When the yttrium–cadmium neutral-atom pair in isolation (pair potential normalized to the Coulomb repulsion of the bare nuclei, lowest electronic state obtained) is calculated with scalar-relativistic r²SCAN (remark: not checked against measurements), the screening function at an interatomic distance of 1.3 Å is 0.00300, the screening function at an interatomic distance of 1.4 Å is 0.00221, the screening function at an interatomic distance of 1.5 Å is 0.00164, the screening function at an interatomic distance of 1.6 Å is 0.00122, the screening function at an interatomic distance of 1.8 Å is 0.000674 and the screening function at an interatomic distance of 2 Å is 0.000363. We ran B3LYP-D4/C-PCM on the transition state in the aqueous cleavage of the Hf-O bond of Hf(OH)3-OZr(OH)3 (a cluster model of doped or mixed HfO2) by water (3 further explicit waters, in pure water, hydrolysis; at this point: Hf-O breaks) and found that its length of the Hf–O bond to the leaving group is 3.112 Å and its magnitude of the unstable-mode frequency is 117 cm-1. We ran LAK on r²SCAN geometries on an O atom (bonded to 2 In and 2 Zn; to 2 In and 1 Zn without the defect; 2.98 Å from the defect) at an O vacancy holding one H (charge -1; as H on metal; the missing O was bonded to 1 In, 1 Ga and 2 Zn; nearest metals Ga at 1.2 Å, Ga at 1.7 Å, Ga at 2.8 Å, Zn at 3.0 Å and In at 3.3 Å) in melt-quenched amorphous InGaZnO4 (quench rate 3 K/ps) (remark: such values missed their lab check; a learned potential made the glass; it may ionize in a larger cell; metals trap two of the electrons, and in HSE06 such forms are almost never as stable as charge +1) and found that its ¹⁷O quadrupole coupling C_Q (eQV_zz/h) is 2.53 MHz. When the gas-phase dissociation Si(nPr)(OMe)2 → Si(nPr)(OMe) + OCH3 is calculated with r²SCAN-D4//ωB97X-D3(BJ) (remark: not checked against measurements), the ΔE_diss(0 K) is 3.44 eV. When a single Mo adatom on Ta(110) with Zr in a quarter of its top layer is calculated with transition-state theory on PBEsol with r²SCAN+rVV10's prefactor (remark: not checked against measurements; the added element's arrangement is assumed), the hopping rate per path in the easiest direction at 25 °C is 2.2e-11 s⁻¹, the hopping rate per path in the easiest direction at 100 °C is 1.1e-06 s⁻¹, the hopping rate per path in the easiest direction at 250 °C is 0.25 s⁻¹ and the hopping rate per path in the easiest direction at 400 °C is 230 s⁻¹. When I substitutional at the Se site of freestanding single-layer 2H-MoSe2 is calculated with HSE (remark: such sites, shapes and spins missed their lab check), the net spin magnetic moment (q = -1) is 2 μB, the nearest-neighbour I–Mo distance in charge state -1 is 2.94 Å and the Bader net charge on iodine in charge state -1 is -0.35 e. When a fluorinated rutile SnO2(110) slab (initially 4.7 terminal F nm⁻² and 4.7 μ-F nm⁻²) with 1.6 O nm⁻² exchanged for 2 F each (1.29 nm^2 surface supercell) is calculated with r²SCAN+rVV10 (remark: a rebuilt layer, which a real surface needn't reach; sensitive to the slab's thickness), the avg. Bader partial charge prior to modification, surface Sn binding 1 added F is 2.65 e, the mean atoms-in-molecules (AIM) Bader charge after the modification for surface Sn having 1 added F in its coordination shell is 2.68 e, the initial mean bond distance to back-bonded O neighbours, intact bonds, for surface Sn that takes up 1 added F is 2.077 Å and the mean bond distance from surface Sn carrying 1 added F to its back-bonded O neighbors, intact bonds, after modification is 2.061 Å. We ran scalar-relativistic LDA on an isolated pair of neutral Sb and La atoms (lowest electronic state found, relative to the separate atoms) (remark: not checked against measurements) and found that its V(r = 1.4 Å) is 67.77 eV, its V(r = 1.5 Å) is 46.56 eV, its V(r = 1.6 Å) is 31.46 eV, its V(r = 1.8 Å) is 13.23 eV, its V(r = 2 Å) is 3.689 eV and its V(r = 2.2 Å) is -1.061 eV. We ran r²SCAN on Al-doped, O-deficient tetragonal Hf0.5Zr0.5O2 (P42/nmc) with Al on 6.25% of cation sites and compensating vacancies on 1.56% of O sites (polar-phase (111) in-plane lattice, ε∥ = -2%, this phase in its lowest-energy epitaxial orientation, single quasirandom Hf15Zr15Al2O63 supercell) (remark: the same calculation in r2SCAN+rVV10 missed its lab check; the tetragonal cell is distorted, and is tetragonal only on average) and found that its one third of the trace of the static dielectric tensor at fixed strain is 29.2, its clamped out-of-plane static dielectric constant, with the fourfold axis tilted about 55° from the normal is 23.2, its smallest eigenvalue of the static εr tensor at zero strain change is 18.4, its intermediate principal value of the clamped static dielectric tensor is 25.7 and its ε_max^S (static, largest principal value) is 43.3. When LuMo6S8 (R-3) (r2SCAN structure) is calculated with GGA-PBEsol, the ⟨vF⟩ is 2.14 ×10⁵ m/s. We ran LDA on rutile TiO2 with 1 Al for Ti and 1 F for O in 8 formula units (lowest arrangement found, (001) film at +2% biaxial strain, space group Cm, the ideal rutile cell's axes a ≤ b) (remark: not checked against measurements; undoped rutile TiO2 comes out much too soft; includes local shifts around the defects) and found that its average polar shift of Ti in the a direction is 0.015 Å, its b component of the average Ti polar displacement is 0.015 Å and its average c-axis polar displacement of titanium atoms is 0.055 Å. When interstitial O at the asymmetric 52.2° grain boundary (3 -4 0)/(2 -11 10) (Σ75) in bcc Mo (site ranked 3 of 142 from the most stable by a learned potential, 0.67 solute atoms per nm²) is calculated with r²SCAN, the nearest-neighbour O–Mo spacing (minimum) is 2.00 Å, the oxygen solute charge by Bader partitioning is -1.21 e and the volume of the Voronoi polyhedron around the O solute is 12.9 Å³.